Computed values

RbAuBr4 (001) surface (P21/c), thickness t = 17.5 Å by PBEsol → calculated energy band gap 1.41 eV
Rh4PtAl5 (P4/mmm) by HSE06 → electronic DOS in a window of about ±0.2 eV centered on the Fermi energy 0.203 states/eV per atom
BaSiP2O8 (C2/m), sulfur-for-oxygen substitution (S(O)) (4-fold site), 1 out of 24 by HSE06 → length of lattice vector a 8.072 Å, b-axis lattice constant 4.970 Å, lattice parameter c 7.823 Å, mean dopant–nearest-neighbour distance 1.984 Å, volume change per atom 3.431 %
ScAu2Zn (Fm-3m), niobium-for-scandium substitution (Nb(Sc)), 25% Nb doping by r2SCAN → length of lattice vector a 6.509 Å, mean distance between the dopant and its 8 nearest neighbours 2.783 Å, volume change per atom -0.798 %
Pb4SeTe2S (Cmmm) by SevenNet-0 (machine-learned potential) → average volume per atom 32.4 Å³/atom
zinc-blende GaN (F-43m) by DD-RSH-CAM → median optical transition energy 9.654 eV
La3Ag5Zn6 (C2/m), neutral zinc vacancy (V(Zn)) (6-fold site), 28-site supercell by PBEsol → electronic DOS in a window of about ±0.4 eV centered on the Fermi energy 0.611 states/eV per atom
HfOsAs (10-10) surface (P-62m), thickness t = 16.9 Å by PBEsol → electronic DOS in a window of about ±0.2 eV centered on the Fermi energy 0.514 states/eV per atom
Pd3AuCu4Sn4 (I4mm) by PBEsol → R at 589 nm 68.36 %, n at 589 nm 1.462, extinction coefficient at 589 nm 3.525, n at 193 nm 1.035, extinction coefficient at 193 nm 1.878
Li2BaSiSSe3 (Cm) by HSE12s → calculated energy band gap 2.93 eV
Bi2Sb4S4Te5 (Cm), isolated sheet, 2-layer-thick film by PBEsol+D3 → electron effective mass m* 0.12 m_0
BaScCuSe3 (P21/m) by HSE06 → average distance from Cu to its 6 nearest neighbors 2.574 Å
TaNi6In (P4/mmm) by HSE06 → electronic DOS in a window of about ±0.4 eV centered on the Fermi energy 0.161 states/eV per atom
TiTa2Nb6 (C2/m) by r2SCAN → average volume per atom 17.9 Å³/atom
RaPo (Fm-3m), (110) surface, 12.9 Å film by HSE12 → electron affinity χ 2.52 eV
EuCd2Sb2 (0001) surface (P-3m1), thickness t = 14.9 Å by r2SCAN → electron work function 3.71 eV
ZrGe2Si3N8 (Imm2), carbon-for-nitrogen substitution (C(N)) (next to 1 Ge and 3 Si), 1 out of 16 by SCAN+rVV10 → cell spin magnetic moment 1 Bohr magnetons, maximum spin magnetic moment on a single atom 0.288 Bohr magnetons
Y3Pd2Zn (10-10) surface (P-3m1), thickness t = 12.8 Å by r2SCAN → electronic DOS in a window of about ±0.2 eV centered on the Fermi energy 0.633 states/eV per atom
BaNi3 (11-20) surface (R-3m), thickness t = 6.1 Å by r2SCAN → calculated energy band gap 0.00 eV
L12 FePd3 (Pm-3m), zinc-for-palladium substitution (Zn(Pd)), 1 out of 24 by r2SCAN → electronic DOS in a window of about ±0.4 eV centered on the Fermi energy 0.701 states/eV per atom, spin polarisation in the vicinity of the Fermi level -50.57 %, cell spin magnetic moment 34.7 Bohr magnetons, maximum spin magnetic moment on a single atom 3.592 Bohr magnetons
Ga3BN2P2 (11-20) surface (P3m1), thickness t = 8.3 Å by r2SCAN+SOC (remark: doubtful: it includes the strain energy of another functional's geometry) → surface formation energy 0.46 J/m²
Nb6FeSn2 (P31m), neutral tin antisite on the niobium site (Sn(Nb)) (14-fold site), supercell size: 27 atoms, reference: pure elements by HSE06 (remark: doubtful: it includes the strain energy of another functional's geometry) → ΔE_f 0.40 eV
Ba3Mn2CoO9 (R3m), neutral barium vacancy (V(Ba)) (site 2 of 3), 30-site supercell by PBEsol (remark: doubtful: the smearing may have much effect on the result) → cell spin magnetic moment 3.842 Bohr magnetons
Zr8Bi (I4/mmm) by r2SCAN+SOC → electronic DOS in a window of about ±0.4 eV centered on the Fermi energy 1.098 states/eV per atom